Simulation summary

formula; case; functional; remark; result
amorphous InGaZnO4 quenched at 3 K/ps; "Ga atom (neighbours O at 1.89, 1.90, 2.00 and 2.13 Å; H at 1.64 Å; nearest metal Zn at 2.87 Å; 1.64 Å from the defect) at interstitial H (charge -1; as H on metal; nearest metals Ga at 1.6 Å, Zn at 1.8 Å, Zn at 2.5 Å, Ga at 2.6 Å and Zn at 2.7 Å)"; LAK on r2SCAN geometries; "such values missed their lab check; a learned potential made the glass; usually not the lowest form at this charge"; "⁷¹Ga quadrupolar coupling constant C_Q -9.2 MHz; ηQ 0.52"
amorphous Ga2O3; "Ga atom (bonded to 5 O; to 4 O without the defect; 3.62 Å from the defect) at an O vacancy holding one H (charge -1; as H on metal; the missing O was bonded to 3 Ga; nearest metals Ga at 1.5 Å, Ga at 1.7 Å, Ga at 2.2 Å, Ga at 2.9 Å and Ga at 3.4 Å)"; LAK on r2SCAN geometries; "such values missed their lab check; a learned potential made the glass; metals trap two of the electrons, and in HSE06 such forms are almost never as stable as charge +1; includes a lasting rearrangement of the glass; the sign means little, as η is near 1"; ⁷¹Ga quadrupolar coupling constant C_Q -9.1 MHz